[r2SCAN ΔSCF] cubic scandium oxide (space group Ia-3, #206), F(O), charge +1, atom: Sc with 5 O at 2.03 to 2.14 Å and 1 F at 2.25 Å, 2.3 Å from the defect (remark: such values missed their lab check, which had only other elements): Sc 2p core-level shift relative to the same site in the perfect crystal = 0.47 eV, Sc 2p core-level binding energy shift relative to the average over Sc sites in the perfect crystal = 0.44 eV, initial-state component of the scandium 2p XPS chemical shift, referenced to the same crystallographic site in the defect-free host = 0.44 eV, final-state contribution to the Sc 2p core-level shift relative to the same site in the perfect crystal = 0.03 eV